Calculated properties

complex of fluorine with a Ge dangling bond (back-bonded to 2 Ge + 1 O) in the near-interface region of HfO2 on Ge(001), depth 0.3 Å in the Ge, lower (001) face against HfO2, interface 2 / DFT-r2SCAN (remark: one site in one model; the site was built around H, so may be tight; a lower structure may be missing; not checked against measurements) / reaction energy ΔE for passivation with a reservoir of F2 molecules (Fermi level in the middle of the germanium band gap, negative when exothermic): -3.38 eV / ΔE_pass (from HF, 1/2 H2 released, E_F at Ge midgap, negative if exothermic): -0.57 eV